When Ca2Zn3GaGe4 (C222, orthorhombic) is calculated with DFT-r2SCAN, the a-axis length is 6.148 Å, the length of lattice vector b is 6.152 Å and the unit-cell parameter c is 10.37 Å.
We ran DFT-r2SCAN on Ta3W2Mo (P3m1, trigonal) and found that its a-axis length is 4.579 Å, its unit-cell parameter c is 5.532 Å, its crystal density is 16.64 g cm⁻³, its average nearest-neighbor distance is 2.745 Å and its min. internuclear distance is 2.737 Å.
When Cs2MgFeC6N6 (Fm-3m) is calculated with DFT-PBEsol, the a-axis length is 10.34 Å.
When an O-on-S substitution (site 2 of 3) in copper zinc silicon sulfide (Cu2ZnSiS4) (Pmn2_1, orthorhombic) (1-in-16 replacement) is calculated with DFT-HSE06, the a-axis length is 7.316 Å, the length of lattice vector b is 6.478 Å, the unit-cell parameter c is 6.120 Å, the doped-site bond distance d_avg, averaged over the 4 nearest neighbours is 2.315 Å and the change in average atomic volume is -1.086 %.
We ran DFT-r2SCAN on In7GaSb8 (P-4m2, tetragonal) and found that its a-axis length is 4.602 Å and its unit-cell parameter c is 26.02 Å.
When an Au-on-Ni substitution (next to 4 Fe and 8 Ni) in FeCo2Ni2 (I4mm, tetragonal) (25% Au-doped) is calculated with DFT-r2SCAN, the a-axis length is 2.541 Å, the unit-cell parameter c is 17.93 Å, the doped-site bond distance d_avg, averaged over the 12 nearest neighbours is 2.609 Å and the change in average atomic volume is 6.648 %.
We ran DFT-PBEsol on a Fe-on-Cr substitution in Cr2Pd9Zn (P4/mmm, tetragonal) (1-in-8 replacement) (remark: not the ground state) and found that its a-axis length is 3.834 Å, its unit-cell parameter c is 11.54 Å, its doped-site bond distance d_avg, averaged over the 12 nearest neighbours is 2.707 Å and its change in average atomic volume is -0.070 %.
When Ti4C3O (Cmmm) is calculated with DFT-r2SCAN, the a-axis length is 6.121 Å, the length of lattice vector b is 8.618 Å and the unit-cell parameter c is 3.039 Å.